Simulation summary

formula  functional  log₁₀(k_−1/s⁻¹), reverse step, per site with θ = 1 for each reacting adsorbate, T = 300 °C  log10 of the reactive uptake coefficient per gas-surface collision at T = 300 °C
loss of one H atom from adsorbed CH3C(CH3)C(CH3)CH3 to the Ru(0001) surface, leaving CH3C(CH2)C(CH3)CH3* and H*  harmonic transition-state theory on RPBE//rev-vdW-DF2  5.8  -14.3